Calculated properties

| Compound | Symmetry | Case | Functional | Remark | Result |
|---|---|---|---|---|---|
| Ge1 S1 Y2 | R-3m | - | DFT (PBEsol) | - | softest optical mode frequency at q = 0 (negative if unstable) 135.0 cm⁻¹ |
| Al3 Ga2 Zr1 | P-4m2 | - | HISS | - | softest optical mode frequency at q = 0 (negative if unstable) 90.30 cm⁻¹ |
| Cs2AcLaSe4 | P2/m | - | DFT (PBEsol) | - | softest optical mode frequency at q = 0 (negative if unstable) 42.13 cm⁻¹; mean high-frequency relative permittivity 5.272; direction-averaged n(0) 2.296 |
| Cl6 Cs1 Fr1 Ti1 | F-43m | - | r2SCAN meta-GGA | - | softest optical mode frequency at q = 0 (negative if unstable) 45.65 cm⁻¹; mean high-frequency relative permittivity 2.998; direction-averaged n(0) 1.732; signed birefringence (nε − nω) 0.000 |
| NbAu | Pmma | - | SevenNet-0 (machine-learned potential) | - | softest optical mode frequency at q = 0 (negative if unstable) 44.97 cm⁻¹ |
| Be2 Nb1 | P6/mmm | - | DFT (PBEsol) | - | softest optical mode frequency at q = 0 (negative if unstable) 421.4 cm⁻¹ |
| D03 Cu3Al | - | [001] axis strained uniaxially by +2% | DFT-LDA | - | softest optical mode frequency at q = 0 (negative if unstable) 163.6 cm⁻¹ |
| Al3 Co1 | Cmcm | - | DFT (PBEsol) | - | softest optical mode frequency at q = 0 (negative if unstable) 154.4 cm⁻¹; electron-phonon coupling strength λ 0.338; conduction-electron mean free path at 300 K 7.810 nm |
| LaSeBr | P4/nmm | - | rVV10 | - | softest optical mode frequency at q = 0 (negative if unstable) 58.03 cm⁻¹ |
| Mo1 Nb7 W4 | I4/mmm | - | DFT (PBEsol) | - | softest optical mode frequency at q = 0 (negative if unstable) 70.95 cm⁻¹ |
| Al2AsSbO8 | Cmmm | - | DFT-LDA | - | softest optical mode frequency at q = 0 (negative if unstable) 157.0 cm⁻¹; mean high-frequency relative permittivity 4.019; direction-averaged n(0) 2.005 |
| Al3 Ga1 N2 P2 | P3m1 | - | r2SCAN meta-GGA | - | softest optical mode frequency at q = 0 (negative if unstable) 84.90 cm⁻¹ |
| Ba3 Lu4 O9 | R3 | - | r2SCAN meta-GGA | - | softest optical mode frequency at q = 0 (negative if unstable) 33.72 cm⁻¹; mean high-frequency relative permittivity 4.011; direction-averaged n(0) 2.003; signed birefringence (nε − nω) 0.035 |
| As6 Ga5 In1 | P31m | [11-20] axis strained uniaxially by +1.5% | GFN1-xTB (tight binding) | - | softest optical mode frequency at q = 0 (negative if unstable) 40.79 cm⁻¹ |
| Ga3 Pt2 | P-3m1 | - | DFT (PBEsol) | - | softest optical mode frequency at q = 0 (negative if unstable) 85.39 cm⁻¹ |
| Ag2ZnSnSe3S | Cm | - | DFT (PBEsol) | - | softest optical mode frequency at q = 0 (negative if unstable) 34.23 cm⁻¹ |
| AsSBr | P-1 | - | rVV10 | - | softest optical mode frequency at q = 0 (negative if unstable) 27.42 cm⁻¹ |
| Pt2 S2 Se4 Ti1 | C2/m | fixed HfPt2S2Se4 cell | HSE06+D3(BJ) | - | softest optical mode frequency at q = 0 (negative if unstable) -106.7 cm⁻¹ |
| InGa5Bi6 | P3m1 | at 2 GPa | DFT (PBEsol) | doubtful: differences from other cells or methods may come from unequal k-meshes, smearings or other settings | softest optical mode frequency at q = 0 (negative if unstable) 16.58 cm⁻¹ |
| Hf2NiSi2 | Immm | on the lattice of Hf2PdSi2 | DFT (PBEsol) | - | softest optical mode frequency at q = 0 (negative if unstable) 112.0 cm⁻¹ |
| Lu1 Na1 Se2 | R-3m | - | r2SCAN meta-GGA | - | softest optical mode frequency at q = 0 (negative if unstable) 109.9 cm⁻¹ |
| antiperovskite Ca3AuN | - | [001] axis strained uniaxially by -1.2% | r2SCAN meta-GGA | - | softest optical mode frequency at q = 0 (negative if unstable) 72.70 cm⁻¹ |
| F6 Mg1 Pb1 | R-3 | fixed CdPbF6 cell | r2SCAN meta-GGA | - | softest optical mode frequency at q = 0 (negative if unstable) 84.50 cm⁻¹; mean high-frequency relative permittivity 2.179; direction-averaged n(0) 1.476; signed birefringence (nε − nω) 0.023 |
| PtPbF6 | R-3 | on the lattice of PdPbF6 | DFT (PBEsol) | - | softest optical mode frequency at q = 0 (negative if unstable) 85.92 cm⁻¹; mean high-frequency relative permittivity 3.250; direction-averaged n(0) 1.803 |
| In4P3As | R3m | - | DFT (PBEsol) | - | softest optical mode frequency at q = 0 (negative if unstable) 38.28 cm⁻¹; directionally averaged lattice thermal conductivity κL at 300 K 28.18 W/m·K; c-axis lattice thermal conductivity at 300 K 27.98 W/m·K; average κL at 300 K (isotopically pure) 28.30 W/m·K |
| Ba2Cu3O5 | Cmmm | - | r2SCAN meta-GGA | - | softest optical mode frequency at q = 0 (negative if unstable) 54.89 cm⁻¹ |
| Ag3 Al1 Ga2 O6 | C2/m | [001] axis strained uniaxially by +1% | r2SCAN meta-GGA | - | softest optical mode frequency at q = 0 (negative if unstable) 83.63 cm⁻¹; mean high-frequency relative permittivity 5.486; direction-averaged n(0) 2.342 |
| Ni1 O4 W1 | P2/c | (100) biaxial strain, ε = +3% | SevenNet-l3i5 (machine-learned potential) | not the ground state | softest optical mode frequency at q = 0 (negative if unstable) 89.54 cm⁻¹ |
| Hg1 S1 Te3 Zn3 | R3m | - | MACE-MPA-0 (machine-learned potential) | - | softest optical mode frequency at q = 0 (negative if unstable) 23.61 cm⁻¹ |
| Ge4Se3Te | Cmmm | - | DFT-LDA | - | softest optical mode frequency at q = 0 (negative if unstable) -97.78 cm⁻¹ |
| Mn1 Ta1 V1 | Imma | - | PET-OMat-S (machine-learned potential) | - | softest optical mode frequency at q = 0 (negative if unstable) 142.7 cm⁻¹ |
| In1 O8 Sc1 W2 | P-3m1 | pressure: 2 GPa | DFT (PBEsol) | - | softest optical mode frequency at q = 0 (negative if unstable) 15.14 cm⁻¹; mean high-frequency relative permittivity 3.838; direction-averaged n(0) 1.959; signed birefringence (nε − nω) -0.102 |